Simulation summary

PBEsol+SOC run on K2PuCl6 [P-3m1] (remark: doubtful: the gap is so narrow that the bands may be inverted) finished: m_e* = 5.09 mₑ
r²SCAN+rVV10 run on Mo2O2ICl7 [P1, triclinic], (100) in-plane biaxial strain of +1.5% finished: m_e* = 1.57 mₑ
HSE06 run on SrPbLa2CoTe2O12 [R3, rhombohedral] finished: m_e* = 0.72 mₑ
HLE16 run on Co4P4Se3S [R3, rhombohedral], lattice parameters set to Rh4P4Se3S values finished: m_e* = 0.70 mₑ
LDA run on C9H10P2 [P21] (remark: doubtful) finished: m_e* = 4.95 mₑ
r²SCAN+D3(BJ) run on C2H6Mg [P21/c, monoclinic] finished: m_e* = 0.47 mₑ
TPSS run on K2Zr2O5 [C2/m, monoclinic] finished: m_e* = 0.54 mₑ
LDA run on WSBr2I2 [P1, triclinic] finished: m_e* = 1.40 mₑ
HSE06+D3 run on LuI3 [P63/m, hexagonal], sheared by +1.8% between the [0001] and [11-20] axes (remark: doubtful: the differences between the cells may be largely numerical noise or rounding) finished: m_e* = 0.72 mₑ
r²SCAN run on Sr3MoO6 [P21/c], +1% biaxial strain in the (100) plane finished: m_e* = 1.07 mₑ
SOGGA run on CsTlCu2Br4 [I222, orthorhombic] finished: m_e* = 5.70 mₑ
TASK run on MgMnCl6 [P312, trigonal] finished: m_e* = 1.49 mₑ
HSEsol run on KGaBr6 [P1], on the lattice of RbGaBr6 (remark: doubtful) finished: m_e* = 1.85 mₑ
r²SCAN run on ZnSnO3 [R32, rhombohedral] finished: m_e* = 0.22 mₑ
TASK run on Rb3TaSeTe3 [R3m, rhombohedral] finished: m_e* = 1.27 mₑ
r²SCAN+D3(BJ) run on C9H6AuClN3PS3 [P-1], at 6 GPa (remark: doubtful: the cell isn't fully relaxed) finished: m_e* = 3.37 mₑ
optB88-vdW run on Ag2MgSiO4 [I-4] finished: m_e* = 0.38 mₑ
rev-vdW-DF2 run on Bi7SbSe12 [Pm], on the lattice of Bi7SbS12 finished: m_e* = 0.25 mₑ
BLYP+D3(BJ) run on C8H8N2O2 [C2/c, monoclinic], pressurized to 1.5 GPa finished: m_e* = 1.90 mₑ
r²SCAN+rVV10 run on LaBi2O4Cl [P4/mmm, tetragonal] finished: m_e* = 0.29 mₑ
r²SCAN run on Ca5MnSe6 [C2/m, monoclinic] (remark: doubtful) finished: m_e* = 0.46 mₑ
LDA run on CsRbH2Cl4 [I422, tetragonal] finished: m_e* = 0.42 mₑ
r²SCAN run on Au2Ga2Se3S [Fmm2] finished: m_e* = 0.22 mₑ
r²SCAN+D3(BJ)-ATM run on CH2Br2 [C2/c, monoclinic] finished: m_e* = 0.84 mₑ
r²SCAN run on Zn3HgS2Se2 [R3m, rhombohedral] finished: m_e* = 0.12 mₑ
r²SCAN run on Cu2CdGeS4 [Aem2, orthorhombic] finished: m_e* = 0.13 mₑ
AM05 run on alpha-MnO2 (remark: not the ground state; doubtful) finished: m_e* = 2.75 mₑ
BLYP run on A-type La2O3 (remark: doubtful) finished: m_e* = 1.47 mₑ
WC run on Sr2SiCN4 [C2/m, monoclinic] finished: m_e* = 0.57 mₑ
PBEsol run on KMgBiI6 [P312, trigonal], (0001) in-plane biaxial strain of +0.5% finished: m_e* = 0.91 mₑ
HSE06+D3 run on C20H16 [P-1], at 4.5 GPa (remark: doubtful) finished: m_e* = 2.98 mₑ
r²SCAN+rVV10+SOC run on Mg3Zn5S6Te2 [P3m1, trigonal] finished: m_e* = 0.23 mₑ